HSE run on rhombohedral SrNiCu2(11-20) (R3m), 10.3 Å thick film (remark: doubtful: it includes the strain energy of another functional's geometry) finished: surface energy = 0.95 J/m2
vdW-DF2 run on monoclinic SnZnO2(010) (Pm), 8.5 Å thick film (remark: doubtful: it includes the strain energy of another functional's geometry) finished: surface energy = 0.43 J/m2
MS-PBEl run on Mg2TiAu3 (P4/mmm), (101) surface, 12.0 Å film (remark: doubtful: it includes the strain energy of another functional's geometry) finished: surface energy = 1.32 J/m2
HSE12s run on monoclinic Au4Sn2Bi3(010) (C2/m), 8.4 Å thick film (remark: doubtful: it includes the strain energy of another functional's geometry) finished: surface energy = 0.41 J/m2
PET-MAD-S 1.6 (machine-learned potential) run on hexagonal Mg3Y3Pd2Au(10-10) (P-62m), 12.9 Å thick film finished: surface energy = 1.23 J/m2
SOGGA run on tetragonal Ti6MoCu(100) (I4/mmm), 6.4 Å thick film (remark: doubtful: it includes the strain energy of another functional's geometry) finished: surface energy = 2.12 J/m2
GGA-PBEsol run on rhombohedral BaIr2PdGa4(11-20) (R-3m), 4.3 Å thick film finished: surface energy = 1.15 J/m2
GGA-PBEsol run on PdWP2 (P63/mmc), (10-10) surface, 11.8 Å film finished: surface energy = 1.58 J/m2
TM run on orthorhombic HfNiP(010) (Pnma), 7.3 Å thick film (remark: doubtful: it includes the strain energy of another functional's geometry) finished: surface energy = 2.55 J/m2
HSE run on Mg5Sc4 (I4/mmm), (110) surface, 13.3 Å film (remark: doubtful: it includes the strain energy of another functional's geometry) finished: surface energy = 1.29 J/m2
GGA-PBEsol run on Mn3Si (Pmmn), (001) surface, 8.5 Å film (remark: doubtful) finished: surface energy = 2.58 J/m2
SevenNet-0 (machine-learned potential) run on tetragonal PtTe(101) (P42/mmc), 10.2 Å thick film finished: surface energy = 0.40 J/m2